amorphous SiO2 surface bearing 4.1 OH per square nanometer, etch step (*O)3SiCl + HCl(g) + H2O(g) → (*O)2SiCl2 + *OH + H2O(g) (HCl breaking the Si-O back bond, with H2O as the proton's relay), scission of the 1.64 Å bond at the Si with starting bonds Si-O 1.60, 1.62, 1.64 Å and Si-Cl 2.04 Å, in-plane cell area 1.45 nm² by r2SCAN+rVV10 (remark: one patch of a glass that a learned potential made; one site of one small amorphous model; the reference surface relaxed to a lower form; the surface is metastable, as it has a lower form) -> interatomic distance between the newly bonded Si and Cl atoms in the product 2.02 angstrom, interatomic distance between the newly bonded O and H atoms in the product 0.96 angstrom
thermal ALD of RuSi on Ru/Si-terminated CsCl-type RuSi(110) from Ru(chd)(CO)3, then SiH3Cl, doses: 10 Pa for 2 s then 100 Pa for 10 s, with 5 s purges, chd: 1,3-cyclohexadiene by a mean-field microkinetic model on r2SCAN+rVV10//rev-vdW-DF2 (worse than guessing on published processes) (remark: this model missed its lab check; growth from the precursor alone may be false; the model has no sink for the precursor's carbon, so any that stays limits growth; some by-products' volatility is assumed; saturation is unsure, as dense layers rebuild the surface; unlimited, CVD-like growth from an endless supply of gas, off the film's composition, with solid C favoured) -> net Ru growth per cycle at 400 °C 0.46 atoms/nm², net Si growth per cycle at 400 °C 0.69 atoms/nm²
gas-phase dissociation GaMe2(PH3) → GaMe(PH3) + CH3 by r2SCAN-D4//ωB97X-D3(BJ) (remark: not checked against measurements) -> bond dissociation energy D_0 1.68 eV
V_N near the Si3N4/Al0.25Ga0.75N interface on the polar faces of Al0.25Ga0.75N, interface 2, Al0.25Ga0.75N (000-1) (N face)/amorphous Si3N4, d = 2.3 Å into the Si3N4, site bonded to 3 Si atoms by r2SCAN (remark: one site in one model; a metastable level in HSE06; a nearby site is lower; a lower state of another sort isn't counted; the defect moves or rebonds away from this site; not converged with the cell's size; the same calculation in HSE06 missed its lab check) -> Fermi level position above the Al0.25Ga0.75N VBM where the stable charge state changes between 0 and -1 1.84 eV
Ti(NH2)(a) → Ti(a) + NH2(a) on the TiN(100) surface terminated by both N and Ti by r2SCAN+rVV10//rev-vdW-DF2 (remark: the same calculation in rev-vdW-DF2 missed its lab check) -> reaction barrier measured from the adsorbed reactant 1.82 eV
(21-34) boundary between twin-related grains of close-packed hexagonal Ru by r2SCAN + Landauer transport (remark: this method missed its lab check) -> specific resistance (resistance × area) 0.632 fΩ m², average reflection probability R 52.1 %, area-normalised Landauer conductance, G/A 0.8238 ×10¹⁵ S/m²
ZrN (zirconium nitride) (Fm-3m, no. 225), interstitial ruthenium atom (Ru_i) by r2SCAN (remark: not checked against measurements) -> dissolution energy of Ru, referenced to bulk Ru 8.51 eV
Ru at an Ti site in a-Ru50Ti50, sample mean, one value per site by PBEsol on r2SCAN geometries (remark: not checked against measurements; a learned potential made the glass; only 1 site gave a value) -> substitutional defect formation energy (bulk Ru and bulk Ti reservoirs) 0.87 eV
gas-phase dissociative electron attachment e⁻ + AlF3(SMe2) → AlF2(SMe2)⁻ (as loosely held pieces) + F by PBE0-D3(BJ)//ωB97X-D3(BJ) (remark: not checked against measurements) -> 0 K thermochemical threshold energy 5.47 eV
InGaZnO4 (IGZO) (P2/m, no. 10), nitrogen–vacancy defect pair (N_O–V_O), Ga and Zn ordered in rows, charge -1, on the O site with 2 Ga at 1.88 to 2.15 Å and 2 Zn at 1.97 Å and the O site with 2 Ga at 1.90 Å and 2 Zn at 1.99 to 2.34 Å, atom: Ga with 1 N at 1.86 Å and 3 O at 1.86 to 1.89 Å, 1.9 Å from the defect by r2SCAN ΔSCF (remark: such values missed their lab check, which had only other elements) -> Ga 2p XPS chemical shift relative to the defect-free host -0.79 eV, initial-state component of the gallium 2p XPS chemical shift, referenced to the defect-free host -0.57 eV, final-state contribution to the Ga 2p core-level shift relative to the perfect crystal -0.22 eV
gas-phase dipolar dissociation e⁻ + RuI(CO)3 → RuI(CO)2⁻ + CO⁺ + e⁻ by B2GP-PLYP-D3(BJ)//ωB97X-D3(BJ) (remark: not checked against measurements) -> 0 K thermochemical threshold energy 12.25 eV
clean NiSi(010) (Pnma setting, b the shortest axis), C atom (in C4F6, which has no bond to the surface; bonded to 2 F and 2 C; one of 2 alike) of reacted octafluorocyclobutane (split into C4F6 (with no bond to the surface) and 2 × F (on Si)), θ = 0.89 nm⁻² by r2SCAN ΔSCF on r2SCAN+rVV10 geometries (remark: its lab check passed, but had no case like this; the thin slab distorts; the surface is metastable, as it has a lower form; other products may be lower; a charge-transfer final state, so the main line may lie higher) -> C 1s core-level binding energy relative to E_F (calibrated against one experimental peak) 290.53 eV
H-terminated Ge(100)-(2×1) (one H per dimer atom), etch step (*Ge)2(*GeH)GeH + H2(g) → (*Ge)2GeH2 + *GeH2 (H2 breaking the Ge-Ge dimer bond), simulation box with 1.28 nm² in-plane area by r2SCAN+rVV10 -> zero-point energy correction to the barrier relative to the adsorbed reactant 0.03 eV, ZPE correction to the transition-state energy relative to the separated reactants 0.03 eV, ZPE(adsorbed reactant state) − ZPE(separated reactants) 0.01 eV, change in zero-point energy from the separated reactants to the product 0.13 eV
HF adsorbed on freestanding graphene, coverage 0.77 × 10¹⁴ cm⁻², molecular state by r2SCAN+rVV10 -> slab deformation energy 0.00 eV, E_def(adsorbate) 0.01 eV, interaction term of the adsorption energy, with adsorbate and surface in their deformed geometries -0.16 eV, nonlocal dispersion contribution to the adsorption energy -0.05 eV, ΔZPE_ads 0.03 eV, harmonic wavenumber of the highest-frequency adsorbate mode 3930 cm-1
cubic gallium arsenide, vacancy–hydrogen defect pair (V_As–H_i), charge +1, spin 1/2, about Cs symmetry, nucleus: Ga with 4 As at 2.45 to 2.46 Å, 4.08 Å from the atom with the most spin by HSE06 (remark: this charge is never the stable one; the isotropic part lacks core polarization) -> ⁶⁹Ga isotropic hyperfine coupling 108 MHz, ⁶⁹Ga anisotropic hyperfine parameter b (A∥ = a + 2b) 6.63 MHz
Cl/V_C-graphene (one Cl atom, single vacancy, free-standing sheet), saddle-point configuration for penetration by r2SCAN+rVV10 -> absolute height relative to the sheet midplane 0.17 angstrom, Cl Bader charge -0.06 e, magnetic moment in the PAW sphere of Cl 0.04 μB, shortest distance between the guest Cl and the C atoms of the sheet 1.68 angstrom, maximum atomic displacement Δr_max within the membrane 1.33 angstrom, sheet deformation energy 2.55 eV
amorphous sp²-bonded BN, reaction B-N + NH3 → B-NH2 + H-N of one molecule with one B-N bond, at one 1.51 Å bond picked for a low transition state and for a low product, with the attacked B bonded to 3 N, and the leaving N to 3 B at angles of 105° and 135° to the bond by PBE0-D3(BJ) on r2SCAN+rVV10 geometries (remark: the glass is a bond-switching model; the highest of 2 saddles) -> calculated supercell bandgap at the Γ point in the transition state 4.34 eV
Cu adatom on free-standing graphene with a F-passivated six-atom pore (one ring missing), one F on each of the 6 rim atoms by r2SCAN+rVV10 (remark: this method missed its lab check; a lower state that displaces an atom of the sheet isn't counted) -> adsorption energy at the most stable site, relative to the isolated atom (positive = bound) 0.70 eV, energy change on moving one Cu atom from the bulk to its most stable site 3.43 eV, energy of the lowest-energy site referenced to the adatom on the pristine sheet -0.08 eV
alpha-alumina, gallium–vacancy defect pair (Ga_Al–V_Al), in the most stable geometry along its diffusion pathway by PBEsol (remark: a rival form or path lies close; not checked against measurements) -> lowest principal value of the defect elastic dipole, q = -3, Fermi energy at the valence-band maximum (expansion positive) 2.5 eV, middle principal elastic dipole moment at charge -3, Fermi level at VBM (sign convention: positive expands the crystal) 20.8 eV, highest principal component of the elastic dipole tensor, P_max (charge state -3, Fermi level at the valence band maximum, positive for expansion of the host) 20.8 eV
gas-phase dissociative electron attachment e⁻ + Mo(EtCp)(CO)2(NO) → Mo(CO)2(NO)⁻ + EtCp by r2SCAN-D4//ωB97X-D3(BJ) (remark: not checked against measurements) -> 0 K thermochemical threshold energy 3.07 eV
a free-standing (111) film of 5 cation layers cut from polar orthorhombic (Pca21) Hf0.5Zr0.5O2, polar axis c, Hf and Zr in alternate planes, bare by r2SCAN+rVV10 (remark: not checked against measurements) -> separation of cation layers 1 and 2 (layer 1 at the face with positive polarization charge) 2.950 angstrom, separation of cation layers 2 and 3 (layer 1 at the face with positive polarization charge) 2.963 angstrom, separation of cation layers 3 and 4 (layer 1 at the face with positive polarization charge) 2.960 angstrom, separation of cation layers 4 and 5 (layer 1 at the face with positive polarization charge) 2.950 angstrom
elementary step CHNH2* → NH2* + CH* on IrAl(110) with mixed Al/Ir termination by RPBE//rev-vdW-DF2 -> reaction barrier measured from the adsorbed reactant 1.18 eV
post-reaction complex of the ligand exchange Al(CH3)2Cl + Zn(C2H5)2 → Al(C2H5)(CH3)2 + Zn(C2H5)Cl in the gas phase, total electron spin 0 by PBE0-D3(BJ)//ωB97X-D3(BJ) (remark: not checked against measurements) -> ΔH(298 K) relative to separated reactants -71.4 kJ/mol
wurtzite GaN (P63mc), vacancy of Ga next to interstitial H, net spin 1 μB at charge -1 and 0 μB at charge -2 by DD-r2SCAN (remark: such barriers missed their lab check, and real ones can be far lower) -> ΔE_b for electron capture, q = -1 (classical, from potential energy curves along the configuration coordinate) 0.33 eV, E_b (Marcus), electron capture, q = -1 0.40 eV, Marcus barrier for hole capture in charge state -2 0.75 eV
orthorhombic (Pca2_1) Hf0.5Zr0.5O2(001) ferroelectric capacitor with Mo(110) electrodes at zero bias, 8 cation planes thick, ordered alloy, bcc Mo strained to fit the film, abrupt single-domain model, polarization counted from cubic fluorite, with W in place of all the outermost cations and 1 O added for each outermost cation at its top interface, at the top electrode by PBEsol on r2SCAN+rVV10 geometries (remark: the same calculation in r2SCAN+rVV10 missed its lab check; includes any change in the interface's bonding) -> Δφ_Bn on switching P from pointing toward the electrode to pointing away from it 0.76 eV
the gas-phase dissociative electron attachment e⁻ + SiMe(OMe)2 → SiMe(OMe)⁻ + OCH3 by ωB97M-V//ωB97X-D3(BJ) (remark: not checked against measurements) -> 0 K thermochemical threshold energy 3.13 eV
rutile cell of 8 TiO2 formula units in which silicon replaces 1 of the titanium atoms, (110)-oriented film under 0% biaxial strain, space group C2/m, axes of the ideal rutile cell with a ≤ b, single domain, 0 K, constant strain by PBEsol (remark: the same calculation in r2SCAN+rVV10 missed its lab check; for one orientation of the dopants; undoped rutile TiO2 comes out much too soft) -> effective out-of-plane k value over ±1 MV/cm 76.7, field-induced polarization perpendicular to the film at 1 MV/cm 6.70 μC/cm2, dielectric energy storage density under a field of 1 MV/cm perpendicular to the film 3.32 J/cm³
NiAl (Pm-3m), free-standing 0.61 nm thick (110) film, 3 atomic layers, with 8.6 H atoms/nm² adsorbed in an ordered layer on the top face, 300 K, current along [1-10] by RPBE on rescaled r2SCAN geometries (remark: not checked against measurements) -> Sharvin conductance per width G_Sh/W at a Fermi-level offset of -0.2 eV 5.35 G₀/nm, Sharvin conductance per width G_Sh/W at a Fermi-level offset of -0.1 eV 5.96 G₀/nm, Sharvin conductance per width G_Sh/W at a Fermi-level offset of +0.1 eV 6.39 G₀/nm, Sharvin conductance per width G_Sh/W at a Fermi-level offset of +0.2 eV 5.94 G₀/nm
amorphous In-Zn mixed oxide with a molar In-to-Zn ratio of 1:3, H atom (neighbours Zn at 1.61 Å (which has 3 O), Zn at 1.65 Å (3 O); nearest O at 2.27 and 2.34 Å) at interstitial H (charge -1; as H on metal; nearest metals Zn at 1.6 Å, Zn at 1.7 Å, In at 2.7 Å, Zn at 2.7 Å and In at 2.8 Å) by HSE06 on r2SCAN geometries (remark: such values missed their lab check, which had only other elements; a learned potential made the glass; usually not the lowest form at this charge) -> electric quadrupole coupling constant C_Q of the ²H nucleus 0.058 MHz, quadrupolar asymmetry parameter η_Q 0.78
free-standing ZrO2 slab (parent phase: polar orthorhombic Pca21, orientation: (101), cation layers: 8), P_s along c, 2 × (F⁻ adsorbed on the + face, F replacing O on the − face) per cell of area 37 Å² by r2SCAN+rVV10 (remark: not checked against measurements) -> bulk energy of the parent phase with respect to monoclinic P21/c bulk 34.8 meV per cation, vacuum level step across the film (positive-polarization side minus negative-polarization side) 1.77 eV, ionization energy shift with respect to the bare film (referenced to the bulk band edge, average of both faces) -0.01 eV
Cu2O(100) with bridging OH at an areal density of 5.6/nm², standing in for copper's native oxide, reaction [C2H3O2]* + Ru(EtCp)2 → EtCp* + [C2H3O2]Ru(EtCp)* (Ru(EtCp)2 = bis(ethylcyclopentadienyl)ruthenium) at a full inhibitor layer of acetic acid (bound by AcOH + OH* → C2H3O2* + H2O; 5.6 per nm²), less one molecule per cell,, 1.43 nm² of surface per supercell by rev-vdW-DF2//r2SCAN+rVV10 (remark: not checked against measurements; from a constrained structure, not a true saddle; the constraint may raise the top) -> transition-state energy relative to the separated reactants 3.05 eV, barrier height measured from the adsorbed state 3.66 eV
Mo (molybdenum) (Im-3m, no. 229), tensile loading in the [100] direction, uniaxial stress state by RPBE (remark: the same calculation in r2SCAN missed its lab check) -> ideal strength in tension (first peak of the true stress vs. strain curve) 27.4 GPa